Simulation summary

Compound & Space group & Case & experiment & Functional & Result \\
\hline
Zr$_{2}$Nb & - & (100) slab, about 8 Å thick, with tantalum in place of the outermost niobium & - & DFT-PBEsol & density of states within about 0.2 eV of the Fermi level 1.479 states/eV per atom \\
Pb$_{3}$SnS$_{4}$(0 1 0) surface & P2$_{1}$/m, no. 11 & film 10.3 angstroms in thickness & - & DFT-HSE06 & surface energy 0.30 J/m2 \\
rutile VO2 & P42/mnm & (110) surface, 12.8 Å film & - & DFT-HSE06 & ionization potential 7.07 eV \\
GeSi11 & P31m & neutral Ge-on-Si antisite (site 2 of 5), 36-atom cell, Ge-rich & - & DFT-r2SCAN & formation energy 0.06 eV \\
Zr$_{2}$Ti$_{3}$N$_{5}$ & Immm, no. 71 & - & - & DFT-PBEsol & density of states within about 0.4 eV of the Fermi level 0.411 states/eV per atom \\
Ca2Sc2Sb2P & I4/mmm & neutral P-on-Sb antisite, 35-atom cell & - & DFT-PBEsol & density of states within about 0.4 eV of the Fermi level 0.642 states/eV per atom \\
InGaZnO$_{4}$ & R3m, no. 160 & scandium incorporated on the zinc sublattice, on 1 of 4 sublattice sites & undoped InGaZnO4 (R-3m): band gap 3.5 eV (single crystal) & HLE16 & computed widest gap near the Fermi level 2.844 eV; computed gap between filled and empty levels 0.000 eV \\
Fe$_{2}$CoNi(1 1 0) surface & Pmmm, no. 47 & film 4.0 angstroms in thickness & - & vdW-DF2 & density of states within about 0.2 eV of the Fermi level 1.009 states/eV per atom; spin polarisation near the Fermi level -63.53 %; largest spin moment on one atom 2.836 μB \\